First-principles data

RPBE on r2SCAN geometries predicts that $\mathrm{Pt_{N}}$ in Ti$_2$CN (space group I4$_1$/amd) (ordered alloy) (remark: not checked against measurements) has a solution energy (against bulk Pt and N2) of 5.83 eV.
HSE06 on r2SCAN geometries predicts that tungsten interstitial in amorphous Si$_2$N$_2$O (q = +3, midgap Fermi level, mean over the most stable site in each supercell) (remark: not checked against measurements; a learned potential made the glass; the guest binds to a flaw of the glass in some cells) has a solution energy (against a free W atom) of -0.72 eV.
optB86b-vdW on r2SCAN geometries predicts that $\mathrm{Mo_{i}}$ in ZrSi$_2$ (space group Cmcm) (remark: not checked against measurements) has a solution energy (against bulk Mo) of 1.51 eV.
PBEsol on r2SCAN geometries predicts that an extra W atom in fluorosilicate glass (SiOF) with 7% F (charge +3, Fermi level at mid-gap, mean over cells' lowest sites) (remark: not checked against measurements; the glass is a bond-switching model) has a solution energy (against bulk W) of 10.30 eV and a solution energy (against a free W atom) of 1.15 eV.
DFT (r2SCAN) gives $\mathrm{Zn_{i}}$ in NiSi$_2$ (space group Fm-3m) (remark: not checked against measurements; it pushes an atom of Si off its site) a solution energy (against bulk Zn) of 3.84 eV.
PBEsol on rescaled r2SCAN geometries predicts that F bound to the Si vacancy in WSi$_2$ (space group I4/mmm) (F neighboring 1 W and 4 Si, vacancy creation included, reference states: F$_2$(g) for added F, elemental silicon for removed Si) (remark: not checked against measurements; vacancy energies converge slowly with the cell's size in this crystal) has a solution energy (without zero-point energy) of 0.86 eV and a solution energy (with zero-point energy from r2SCAN) of 0.87 eV.
r2SCAN+rVV10 on rescaled r2SCAN geometries predicts that He bound to the Si vacancy in IrSi (space group Pnma) (He coordinated by 6 Ir and 2 Si, vacancy formation energy included, He referenced to He gas and removed Si to elemental Si) (remark: not checked against measurements) has a solution energy (without zero-point energy) of 5.16 eV and a solution energy (with zero-point energy from r2SCAN) of 5.23 eV.
PBEsol on r2SCAN geometries gives hafnium interstitial in amorphous Ru$_{50}$Zr$_{50}$ (atom relaxed after insertion at the largest voids, unweighted mean over sites) (remark: not checked against measurements; a learned potential made the glass) a solution energy (against bulk Hf) of -0.24 eV.
RPBE on rescaled r2SCAN geometries gives Ar trapped at a vacancy of Ta in Ta2N (space group P-31m) (Ar next to 4 N and 5 Ta, including the vacancy's formation, Ar taken from Ar gas, removed Ta referred to the pure element) (remark: not checked against measurements) a solution energy (without zero-point energy) of 8.07 eV and a solution energy (with zero-point energy from r2SCAN) of 8.12 eV.
r2SCAN+rVV10 on rescaled r2SCAN geometries predicts that He bound to the Al vacancy in IrAl (space group Pm-3m) (He coordinated by 8 Ir and 6 Al, vacancy formation energy included, He referenced to He gas and removed Al to elemental Al) (remark: not checked against measurements; the real crystal is probably full of vacancies, unlike this ideal one) has a solution energy (without zero-point energy) of 3.09 eV and a solution energy (with zero-point energy from r2SCAN) of 3.19 eV.
PBEsol on r2SCAN geometries gives K on Nb's site in Nb4N3 (space group I4/mmm) (the lowest of the inequivalent sites, rich limits set by the pure elements or spontaneous vacancies, ignoring other compounds) (remark: not checked against measurements) a solution energy (Nb-rich, K from bulk K) of 4.41 eV and a solution energy (N-rich, K from bulk K) of 2.37 eV.
r2SCAN+rVV10 on rescaled r2SCAN geometries gives $\mathrm{P_{i}}$ in TaN (space group P-62m) (preferred site, P from PH$_3$ with H$_2$ evolution) (remark: not checked against measurements; the small cell strains the interstitial, raising its energy) a solution energy (without zero-point energy) of 4.69 eV and a solution energy (with zero-point energy from r2SCAN) of 4.54 eV.
PBEsol on rescaled r2SCAN geometries predicts that $\mathrm{O_{i}}$ in NbC (space group Fm-3m) (preferred site, O from H$_2$O with H$_2$ evolution) (remark: not checked against measurements; the defect's cell may have distorted, which slightly raises its energy) has a solution energy (without zero-point energy) of 4.06 eV and a solution energy (with zero-point energy from r2SCAN) of 3.82 eV.
RPBE on r2SCAN geometries gives $\mathrm{W_{Ru}}$ in Ru$_2$Al$_3$ (space group I4/mmm) (remark: not checked against measurements) a solution energy (against bulk W and bulk Ru) of 2.34 eV.
PBEsol on rescaled r2SCAN geometries gives Br bound to the N vacancy in MoN (space group Pnma) (Br neighboring 6 Mo and 8 N, vacancy creation included, reference states: Br$_2$(g) for added Br, elemental nitrogen for removed N) (remark: not checked against measurements; the defect's cell may have distorted, which slightly raises its energy) a solution energy (without zero-point energy) of 6.22 eV and a solution energy (with zero-point energy from r2SCAN) of 6.27 eV.
optB86b-vdW on r2SCAN geometries gives $\mathrm{Li_{Al}}$ in PtAl$_2$ (space group Fm-3m) (chemical potentials bounded by the elemental phases or spontaneous vacancy formation, competing compounds not considered) (remark: not checked against measurements) a solution energy (Pt-rich, Li from bulk Li) of -0.55 eV and a solution energy (Al-rich, Li from bulk Li) of 0.77 eV.
DFT (r2SCAN) gives $\mathrm{Sc_{Hf}}$ in HfB$_2$ (space group P6/mmm) (remark: not checked against measurements; may not be converged with the cell's size) a solution energy (against bulk Sc and bulk Hf) of -0.11 eV.
DFT (r2SCAN) gives $\mathrm{Sb_{Al}}$ in NbAl$_3$ (space group I4/mmm) (lowest-energy inequivalent site) (remark: not checked against measurements) a solution energy (against bulk Sb and bulk Al) of 1.26 eV.
PBEsol on r2SCAN geometries gives $\mathrm{Ca_{Ta}}$ in Ta$_2$C (space group P-3m1) (chemical potentials bounded by the elemental phases or spontaneous vacancy formation, competing compounds not considered) (remark: not checked against measurements) a solution energy (Ta-rich, Ca from bulk Ca) of 3.55 eV and a solution energy (C-rich, Ca from bulk Ca) of 2.55 eV.
DFT (r2SCAN) predicts that one excess Ti atom in amorphous Si-rich silicon nitride (SiN) hydrogenated to 13 at.% H (q = +3, midgap Fermi level, mean over the most stable site in each supercell) (remark: not checked against measurements; the glass is a bond-switching model; the guest binds to a flaw of the glass in some cells) has a solution energy (against bulk Ti) of 3.61 eV and a solution energy (against a free Ti atom) of -1.03 eV.
PBEsol on r2SCAN geometries gives $\mathrm{La_{Mo}}$ in MoSi$_2$ (space group I4/mmm) (chemical potentials bounded by the elemental phases or spontaneous vacancy formation, competing compounds not considered) (remark: not checked against measurements; may not be converged with the cell's size) a solution energy (Mo-rich, La from bulk La) of 6.59 eV and a solution energy (Si-rich, La from bulk La) of 4.79 eV.
DFT (r2SCAN) predicts that chromium interstitial in amorphous Si$_3$N$_4$ (q = +2, midgap Fermi level, mean over the most stable site in each supercell) (remark: not checked against measurements; a learned potential made the glass; the guest binds to a flaw of the glass in some cells; the glass settled further in some cells) has a solution energy (against bulk Cr) of 1.06 eV and a solution energy (against a free Cr atom) of -2.43 eV.
HSE06 on r2SCAN geometries predicts that an extra Ge atom in amorphous La2O3 (charge +4, Fermi level at mid-gap, mean over cells' lowest sites) (remark: not checked against measurements; a learned potential made the glass; the glass settled further in some cells; this method may prefer other sites) has a solution energy (against a free Ge atom) of -4.81 eV.
r2SCAN+rVV10 predicts that one N2 molecule in Sc$_2$O$_3$ with an amorphous structure (guest in the most stable position of one cell, its centre 1.29 Å from the nearest atom of the empty glass, nearest guest–host pair N–Sc at 2.36 Å) (remark: not checked against measurements; a learned potential made the glass; bonds of the glass change; for the intact gas, which may also react with the glass) has a solution energy (from the free gas, negative if bound) of 1.80 eV and a zero-point correction to the solution energy of 0.08 eV.